Simulation summary

With r2SCAN+rVV10, we obtain for a gain peak (mostly the Si-O stretch of O bonded to In and Si) in the infrared difference spectrum (after less before, reacting groups only, field normal to the surface, 20 cm-1 line width) of the step In-O-H* + HfCl4 → In-O-HfCl3* + HCl (earlier: InMe3 binds at O-H and loses Me as CH4, then H2O replaces the grafted group's Me with OH, releasing CH4 (twice)) on OH-terminated α-cristobalite SiO<sub>2</sub>(101) with 4.9 single Si-OH groups per nm² (slab model with a cell area of 1.6 nm²) (remark: not checked against measurements; the product may have lower forms) an IR band strength gained per cell, quoted for a single line with the same peak height of 130 km/mol.
With rev-vdW-DF2, we obtain for an ordered monolayer of the carboxylic acid C5H10O2 (R-COOH → RCOO* + H*, R = butyl, H* on a surface anion) on bare tetragonal SrTiO3(001), TiO2-ended (coverage 4.95 molecules nm⁻², 3 per surface cell) (remark: this kind of calculation missed its lab check) a height of the monolayer's topmost atom above that of the uncoated surface, excluding hydrogen atoms of 7.3 Å.